Simulation summary

Calculations on the reaction MoF6 → MoF5* + F* (opening one of the surface's Si-N bonds) on a-Si₃N₄ with 4.3 NH₂/nm² and 4.3 NH/nm² (1.16 nm² cell, gas at 10 Pa) with transition-state theory on r2SCAN+rVV10 (remark: this method missed its lab check on sticking probabilities; its edge-sharing tetrahedra may be unusually reactive; one patch of a glass that a learned potential made; the slab has a lower form; with estimated vibrations) yield an Arrhenius E_a of the reaction from the adsorbed state at 250 °C of 0.57 eV, a log10 of the first-order pre-exponential factor for reaction of the adsorbed species in s⁻¹ at 250 °C of 13.0, a log10 of the rate constant from the adsorbed state in s⁻¹ at 250 °C of 7.6, a decadic logarithm of the reverse reaction rate constant, k in s⁻¹, at 250 °C of 1.0 and a log10 of the forward rate per site in s⁻¹ at 250 °C, ignoring the reverse reaction of 4.1. Calculations on MoF₃ adsorbed on the Mo (110) facet with detailed balance with unit sticking on rev-vdW-DF2 (remark: this method missed its lab check on binding energies; some starts fell apart, so it may be short-lived) yield a log10 k_des(200 °C) in s⁻¹ of -26.6, a log10 k_des(300 °C) in s⁻¹ of -18.8 and a log10 k_des(400 °C) in s⁻¹ of -13.4. Calculations on a slab of Pca2_1 HfO₂(001) in contact on both sides with the Co face of short-circuited CoSi₂(001) electrodes (8 cation planes thick, fluorite-type CoSi2 strained to fit the film, abrupt single-domain model, polarization counted from cubic fluorite, planes counted from the interface that the polarization points away from) with r2SCAN+rVV10 (remark: not checked against measurements; the electrode is strained by up to 5.6%) yield a Bader charge averaged over the cations in cation plane 7 of 2.66 e and a Bader charge averaged over the cations in cation plane 8 of 2.41 e. Calculations on an interstitial Zn atom (Znᵢ) in ferroelectric LiNbO₃ (R3c) with DD-RSH-CAM (remark: a lower state may be missing; a further charge may be stable; this method missed its lab check) yield a lowest stable net charge of 0.00 e. Calculations on OH⁻-mediated In–P bond scission in the InP model cluster In(OH)₂(H₂O)-PH₂ in water (3 further explicit waters, etchant at 1 mol/L, hydrolysis) with PBE0-D3(BJ)/SMD//B3LYP-D4 (remark: this method missed its lab check; the metal has fewer neighbors than in many solids, so may react far more easily than its film; the metal may hold too few waters; ωB97M-V's barriers on metals are below measured ones) yield a largest free energy barrier at 25 °C measured from the reactants or any preceding minimum of 117.4 kJ/mol and a decadic logarithm of the Eyring–Polanyi rate per bond in s⁻¹ at 25 °C with etchant at 1 mol dm⁻³ of -7.8. With r2SCAN on r2SCAN+rVV10 geometries, we obtain for an O atom (bonded to H and C) of intact adsorbed hexafluoroacetylacetone (enol) on bare, unpassivated (110) RuAl (coverage 1.00 per nm²) a Bader charge on O in the ground state of -1.22 e, a final-state partial charge on O from Bader analysis, including the charge of the core hole of -0.79 e and an increase in the adsorbate's Bader electron population with the core hole (an overestimate of the charge transfer) of 0.59. With B2GP-PLYP-D3(BJ)//ωB97X-D3(BJ), we obtain for gaseous Rh(MeCp)(C4H6) (name: (butadiene)(methylcyclopentadienyl)rhodium) (remark: not checked against measurements) an ionisation energy (vertical) of 7.17 eV and an adiabatic ionization potential of 6.72 eV. With HSE06 (partly with r2SCAN force constants) + T-matrix and Boltzmann transport, we obtain for C on O's site in β-Ga2O3 (C2/m) (threefold (two tetrahedral Ga neighbors) O site, charge +4, C relaxed off the site, like an interstitial beside a vacancy, no free-carrier scattering, 1e20 defects/cm³) (remark: the same calculation in r2SCAN missed its lab check on dopants that give free carriers; the defect's scattering is probably a little low; rough, as an atom is too loosely held to be harmonic) a mode-averaged phonon-defect scattering rate at 1.5 THz with only the interatomic force constants (IFCs) perturbed of 77 ns⁻¹, a mode-averaged phonon-defect scattering rate at 2 THz with only the interatomic force constants (IFCs) perturbed of 120 ns⁻¹, a mode-averaged phonon-defect scattering rate at 3 THz with only the interatomic force constants (IFCs) perturbed of 260 ns⁻¹, a mode-averaged phonon-defect scattering rate at 4 THz with only the interatomic force constants (IFCs) perturbed of 260 ns⁻¹ and a mode-averaged phonon-defect scattering rate at 6 THz with only the interatomic force constants (IFCs) perturbed of 220 ns⁻¹.